Within HSE06 on r²SCAN geometries, an O atom (bonded to 1 In, 1 Ga and 2 Zn; 3.25 Å from the defect) at an O vacancy holding two H (charge 0; as one H on metal and a hydroxyl; the missing O was bonded to 3 In; nearest metals In at 2.0 Å, In at 2.1 Å, In at 2.3 Å, Zn at 3.0 Å and Zn at 3.2 Å) in InGaZnO₄ in the amorphous phase (remark: such values missed their lab check; a learned potential made the glass; it may ionize in a larger cell; includes a lasting rearrangement of the glass) is found to have a ¹⁷O QCC (C_Q) of 1.70 MHz.